According to HSE06, an interstitial As atom (As(i)) in germanium-I (charge -1) (remark: from a small supercell, whose images affect the defect strongly) has a nearest-neighbor As–Ge distance of 2.38 Å, a bond-stretching force constant k between As and its nearest Ge neighbor of 8.9 eV/Å², a distance from As to each of its 2nd to 3rd closest Ge neighbors of 2.40 Å, a bond-stretching force constant between arsenic and each of its 2nd to 3rd closest germanium atoms of 8.1 eV/Å², an As–Ge distance (4th nearest Ge atom) of 3.04 Å and a spring constant along the line from arsenic to the 4th closest germanium atom of 1.2 eV/Å².